DFT results

| crystal | system | theory | remark | result |
|---|---|---|---|---|
| Al0.25Ga0.75N coherently grown on (0001)-oriented GaN | N vacancy (charge +3; 4.1 Å into the Al0.25Ga0.75N from the interface at the N face (000-1) of GaN; nearest its centre are Al at 2.4 Å, Ga at 2.4 Å and Ga at 2.4 Å) in a stack | PBEsol on HSE06 geometries | atoms' shifts narrowly missed their lab check; one small model of the interface; the alloy is an ordered stand-in | initial-state Al 2p XPS shift produced by the defect at a single atomic site 2.4 Å from its center 1.69 eV; defect-induced Ga 2p BE shift without final-state effects (mean of 2 atoms 2.4 Å from the defect center) 1.95 eV; initial-state Ga 2p XPS shift produced by the defect at a single atomic site 2.6 Å from its center 1.71 eV; defect-induced initial-state N 1s binding-energy shift averaged over 2 atoms 3.1 Å from the defect center (lower-valued of 2 site types at that distance) 1.16 eV; defect-induced initial-state N 1s binding-energy shift for one atom 3.1 Å from the defect center (higher-valued of 2 site types at that distance) 1.25 eV; initial-state Ga 2p XPS shift produced by the defect at a single atomic site 3.2 Å from its center 1.17 eV |
| amorphous Al2O3/amorphous SiO2 heterostructure | O vacancy with added 2 H (charge +2; 3.0 Å into the amorphous Al2O3 from the interface; nearest its centre are H at 1.4 Å, O at 1.9 Å and Al at 2.0 Å) in a stack | PBEsol on HSE06 geometries | atoms' shifts narrowly missed their lab check; one small model of the interface | initial-state Al 2p XPS shift produced by the defect at a single atomic site 5.4 Å from its center 0.74 eV |
| Si3N4 on the polar faces of Al0.25Ga0.75N | interstitial H (charge -1; 4.6 Å into the Al0.25Ga0.75N from the interface at the N face (000-1) of Al0.25Ga0.75N; nearest its centre are H at 0.0 Å, Al at 1.8 Å and Al at 1.8 Å) in a stack | PBEsol on HSE06 geometries | atoms' shifts narrowly missed their lab check; one small model of the interface | defect-induced initial-state Al 2p binding-energy shift averaged over 2 atoms 1.8 Å from the defect center (lower-valued of 2 site types at that distance) -0.56 eV; defect-induced initial-state Al 2p binding-energy shift for one atom 1.8 Å from the defect center (higher-valued of 2 site types at that distance) -0.50 eV; defect-induced initial-state N 1s core-level shift averaged over 2 atoms at 2.3 Å from the defect centre, 3rd highest of the 3 groups at that distance -0.75 eV; change in N 1s binding energy on introducing the defect (initial-state model, single-atom value, 2nd highest among 3 kinds of site 2.3 Å from the defect centre) -0.70 eV; initial-state N 1s binding-energy shift caused by the defect (mean over 3 atoms 2.3 Å from the defect's centre, the highest in value of 3 sorts there) -0.47 eV; initial-state Al 2p XPS shift produced by the defect at a single atomic site 2.6 Å from its center -0.34 eV |